Simulation summary

| Crystal | Symmetry | Theory | Remark | Result |
|---|---|---|---|---|
| BiSr<sub>3</sub>Br<sub>3</sub> | Pm-3m, #221 | DFT-LDA | - | hole mass (harmonic mean over directions) 0.270 m_e |
| CsLi2AsBr6 | R-3 | r²SCAN | - | hole mass (harmonic mean over directions) 2.569 m_e |
| RbCsHOF | Cm, #8 | GGA-PBEsol | doubtful | hole mass (harmonic mean over directions) 1.419 m_e |
| Ag<sub>2</sub>KPO<sub>3</sub>S | Cm, #8 | GGA-PBEsol | doubtful | hole mass (harmonic mean over directions) 1.566 m_e |
| BeBa<sub>3</sub>N<sub>2</sub>Se | P4/mmm, #123 | r²SCAN | - | hole mass (harmonic mean over directions) 0.814 m_e |
| NbTaCa<sub>4</sub>N<sub>6</sub> | C2, #5 | mBEEF | doubtful: this method may have relaxed the cell to another structure than the given one | hole mass (harmonic mean over directions) 1.124 m_e |
| RbKH2 | R3m | r²SCAN | doubtful | hole mass (harmonic mean over directions) 1.184 m_e |
| K<sub>2</sub>Mg<sub>2</sub>SbBi | P4mm, #99 | HSE | doubtful | hole mass (harmonic mean over directions) 0.310 m_e |
| Al<sub>2</sub>GaInSb<sub>4</sub> | P-4m2, #115 | DFT-LDA | - | hole mass (harmonic mean over directions) 0.068 m_e |
| Ca<sub>2</sub>KRbAs<sub>2</sub> | P4mm, #99 | HSE | doubtful | hole mass (harmonic mean over directions) 1.212 m_e |
| NbBiO<sub>4</sub> | Cmc2<sub>1</sub>, #36 | r²SCAN | - | hole mass (harmonic mean over directions) 1.503 m_e |
| Ba<sub>2</sub>GeSe<sub>4</sub> | Ama2, #40 | GGA-PBEsol | doubtful: two programs disagree under PBEsol | hole mass (harmonic mean over directions) 0.602 m_e |
| BaAu2GeTe4 | No. 23 | mTASK | - | hole mass (harmonic mean over directions) 0.553 m_e |
| AlGaInP<sub>3</sub> | P3m1, #156 | GGA-PBEsol | - | hole mass (harmonic mean over directions) 0.235 m_e; shear modulus (Hill average) 42.03 GPa; Young's modulus (Hill average) 106.9 GPa; elastic constant C11 140.1 GPa; elastic constant C12 49.10 GPa |
| AgRbSe | P4/nmm, #129 | r²SCAN | doubtful | hole mass (harmonic mean over directions) 0.818 m_e |
| InAl4N5 | I-4 | GGA-PBEsol | doubtful | hole mass (harmonic mean over directions) 0.607 m_e |
| SnZrBr<sub>8</sub> | P2, #3 | r²SCAN-L | doubtful | hole mass (harmonic mean over directions) 2.585 m_e |
| AlNaFr<sub>2</sub>F<sub>6</sub> | Fm-3m, #225 | GGA-PBEsol | doubtful | hole mass (harmonic mean over directions) 2.964 m_e |
| CdRbPBr<sub>3</sub>Cl<sub>3</sub> | P1, #1 | rev-vdW-DF2 | doubtful | hole mass (harmonic mean over directions) 4.356 m_e |
| Pd<sub>2</sub>CaRaO<sub>6</sub> | P3m1, #156 | r²SCAN+D3(BJ) | - | hole mass (harmonic mean over directions) 2.704 m_e |
| MgZn3Se4 | P-4m2 | r²SCAN | - | hole mass (harmonic mean over directions) 0.354 m_e |
| LuBa<sub>2</sub>O<sub>3</sub>F | P4/nmm, #129 | r²SCAN+D3(BJ)-ATM | - | hole mass (harmonic mean over directions) 1.469 m_e |
| Sr<sub>2</sub>GeSiN<sub>4</sub> | I-4, #82 | r²SCAN | - | hole mass (harmonic mean over directions) 1.302 m_e |
| BiSO | I4/mmm | optB88-vdW | - | hole mass (harmonic mean over directions) 0.276 m_e |
| Ga<sub>2</sub>Se<sub>2</sub>S | Cm, #8 | r²SCAN | doubtful | hole mass (harmonic mean over directions) 0.848 m_e |
| LiKO | P4/nmm, #129 | TASK | doubtful | hole mass (harmonic mean over directions) 2.418 m_e |
| ScLi<sub>2</sub>RbSb<sub>2</sub> | P-3m1, #164 | r²SCAN | - | hole mass (harmonic mean over directions) 0.410 m_e |
| InNaFr<sub>2</sub>F<sub>6</sub> | Fm-3m, #225 | r²SCAN+D4+SOC | - | hole mass (harmonic mean over directions) 1.343 m_e |
| Na<sub>2</sub>RbH<sub>3</sub> | Immm, #71 | LMBJ | doubtful | hole mass (harmonic mean over directions) 3.175 m_e |
| IrPSe | Pmn2<sub>1</sub>, #31 | r²SCAN-L | - | hole mass (harmonic mean over directions) 0.373 m_e |
| MgHg2Zn3S6 | P3m1 | optPBE-vdW | - | hole mass (harmonic mean over directions) 0.429 m_e |
| InSnAsSe | P3m1, #156 | r²SCAN+rVV10 | - | hole mass (harmonic mean over directions) 0.188 m_e |